First-principles data

r²SCAN+rVV10 gives rhombohedral Li₄TbHo₃Te₈ [No. 166] an average electron effective mass of 0.40 mₑ.
r²SCAN+U+rVV10 gives monoclinic Rb₂AgCu₂Cl₆ [No. 12] a heat of formation of -1.25 eV/atom.
r²SCAN gives orthorhombic BaSrGa₂ [No. 38] a n(Ba 5p) per atom summed over filled states of 6.0, a band center ε_5p − E_F of occupied Ba states of -13.94 eV, a n(Ga 4s) per atom summed over filled states of 1.4, a band center ε_4s − E_F of occupied Ga states of -5.80 eV, a n(Ga 4p) per atom summed over filled states of 2.8 and a band center ε_4p − E_F of occupied Ga states of -1.48 eV.
r²SCAN gives hexagonal Hf₆MnSb₂ [No. 189] a ⟨V_Bader⟩(Hf) of 17.9 Å³, a ⟨V_Bader⟩(Mn) of 21.3 Å³ and a ⟨V_Bader⟩(Sb) of 29.8 Å³.
r²SCAN gives tetragonal La₂Pd₃AgSn₄ [No. 115] a shortest Pd–Sn distance of 2.62 angstrom, a shortest Ag–Sn distance of 2.72 angstrom and a shortest La–Sn distance of 3.47 angstrom.
r²SCAN+rVV10 gives monoclinic Sc₄Bi₂SbAs [No. 10] an optical reflectivity R at 450 nm of 49 %, an optical reflectivity R at 550 nm of 42 %, an optical reflectivity R at 633 nm of 41 % and an optical reflectivity R at 650 nm of 41 %.
r²SCAN predicts that Ag3F4 [I-42d] has a Pugh's ratio B/G of 4.53, a speed of longitudinal sound waves of 3.29 km/s, a transverse sound velocity of 1.36 km/s, a Debye-averaged speed of sound of 1.54 km/s, a Debye temperature T_D of 192 K and a minimum lattice contribution to the thermal conductivity of 0.59 W m-1 K-1.
r²SCAN predicts that half-Heusler ZrRhBi has a distance to the convex hull of 0.0 meV atom⁻¹, an E_coh of 5.31 eV/atom, a crystallographic density D_x of 10.19 g/cm³ and an E_form (SOC) of -0.789 eV/atom.
r²SCAN shifted to the HSE06 gap gives EuGeF6 [Fm-3m] a long-wavelength limit of the optical refractive index n_∞ of 1.42, an optical dielectric constant of 2.02, an optical constant n at 589 nm of 1.47, an energy at which direct absorption first reaches 1 per micrometre of 2.45 eV, a calculated absorption threshold measured from the band-gap energy of 0.01 eV and an energy at which direct absorption first reaches 10 per micrometre of 3.38 eV.
r²SCAN predicts that MgNiRh2N [P4/mmm] has a total magnetic moment per atom of 0.06 μB per atom.
r²SCAN predicts that trigonal Mn₄Au₂CN [No. 164] has a K_0 of 133 GPa.
r²SCAN predicts that monoclinic KAuH₂F₈ [No. 12] has an energy separation between the two highest valence bands of 0.17 eV.
r²SCAN gives orthorhombic Ca₃IrIn [No. 69] a bare Drude plasma energy of 3.84 eV, a minimum principal-axis bare plasma energy ħω_p,min of 2.88 eV, a lowest plasmon energy of 10.96 eV, a quasi-static Q_LSPR (−ε_1/ε_2) at 633 nm of 0.51, an opaque-surface solar absorptance α_sol of 41 % and a visible transmittance T_vis at a film thickness of 10 nm of 38 %.
r²SCAN predicts that tetragonal LaAsS [No. 139] has a volume per atom of 23.8 Å3/atom.
r²SCAN gives monoclinic Sr₂InF₇ [No. 14] a slope of E_g versus pressure of 33.5 meV/GPa, a calculated volumetric deformation potential of the energy gap of -2.43 eV, a calculated V(∂E_g^dir/∂V) of -2.41 eV and a bulk modulus of 72.6 GPa.
HSE06 gives monoclinic Li₃YU₂Te₆ [No. 12] a calculated smallest direct gap of 0.97 eV.
r²SCAN shifted to the HSE06 gap predicts that hexagonal La₃BeSbS₇ [No. 173] has an ordinary index n_o at 589 nm (E ⊥ c) of 2.93 and an index of refraction along c at a wavelength of 589 nm of 2.94.
r²SCAN gives orthorhombic CaNb₂O₄ [No. 57] a ⟨q_Bader⟩(Ca) of 1.60 e, a ⟨q_Bader⟩(Nb) of 1.80 e and a ⟨q_Bader⟩(O) of -1.30 e.
r²SCAN predicts that hexagonal TbCo₄B [No. 191] (remark: metallic, and in good metals electrons carry most of the heat) has a Pugh's ratio B/G of 2.16, a speed of longitudinal sound waves of 5.44 km/s, a transverse sound velocity of 2.91 km/s, a Debye-averaged speed of sound of 3.25 km/s, a Debye temperature T_D of 419 K and a minimum lattice contribution to the thermal conductivity of 1.2 W m-1 K-1.
r²SCAN predicts that rhombohedral NpZn₃As₃ [No. 148] has an effective hole mass parallel to the ab plane of 0.42 mₑ and a hole effective mass along the c axis of 0.27 mₑ.
r²SCAN gives rhombohedral Sr₂LaSbO₆ [No. 148] an electron effective mass in the ab plane of 0.47 mₑ and a c-axis electron effective mass of 0.46 mₑ.
r²SCAN gives Ru2TiGa [P4/mmm] a ⟨V_Bader⟩(Ru) of 17.4 Å³, a ⟨V_Bader⟩(Ti) of 8.9 Å³ and a ⟨V_Bader⟩(Ga) of 11.7 Å³.
r²SCAN gives tetragonal ZrTi₂Ir₃ [No. 123] an average interband ε₂ between 800 and 2500 nm of 40.
r²SCAN shifted to the HSE06 gap + SOC predicts that tetragonal Bi₂ZnTiO₆ (bismuth zinc titanate) [No. 107] has a calculated absorption threshold measured from the band-gap energy of 1.12 eV, an energy at which direct absorption first reaches 10 per micrometre of 3.73 eV, a direct contribution to the absorption coefficient at 589 nm of 0.00 per μm and an ideal solar cell efficiency for a 0.5 μm thick absorber with direct absorption only of 0.6 %.
r²SCAN predicts that tetragonal NbRhPdAu [No. 119] has a 400–700 nm absorption cross section per volume of a sphere in water in the small-particle limit of 8.0 μm²/μm³ and a 700–1350 nm absorption cross section per volume of a sphere in water in the small-particle limit of 3.0 μm²/μm³.
r²SCAN+rVV10 gives Cs2PaSI5 [I4mm] a heat of formation of -1.50 eV/atom.
r²SCAN+rVV10 predicts that KPd2Sb2 [C2/m] has a shortest Pd–Sb distance of 2.63 angstrom and a shortest K–Pd distance of 3.41 angstrom.
r²SCAN gives YAgAu2 [Fm-3m] an optical reflectivity R at 450 nm of 54 %, an optical reflectivity R at 550 nm of 77 %, an optical reflectivity R at 633 nm of 81 % and an optical reflectivity R at 650 nm of 82 %.
r²SCAN predicts that tetragonal Mn₆Ge₂CN [No. 115] has a ⟨q_Bader⟩(Mn) of 0.85 e, a ⟨q_Bader⟩(Ge) of -0.88 e, a ⟨q_Bader⟩(C) of -1.68 e and a ⟨q_Bader⟩(N) of -1.67 e.
r²SCAN+rVV10 predicts that orthorhombic AgZn₂Cl₅ [No. 63] has a principal component of the electric field gradient at the silver site of 9.47 ×10²¹ V/m², a (V_xx − V_yy)/V_zz at the Ag site of 0.93, a principal component of the electric field gradient at the zinc site of 5.22 ×10²¹ V/m², a (V_xx − V_yy)/V_zz at the Zn site of 0.80, a Zn quadrupolar coupling constant C_Q (absolute value) of 15.4 MHz and a highest-frequency Zn NQR line of 4.21 MHz.
r²SCAN+rVV10 predicts that BaHgS2 [Pmc21] has an elastic modulus c44 of 26.5 GPa, an elastic modulus c55 of 16.1 GPa and an elastic modulus c66 of 19.0 GPa.
r²SCAN gives Ba4Pd3 [R-3m] a shortest Ba–Pd distance of 3.31 angstrom.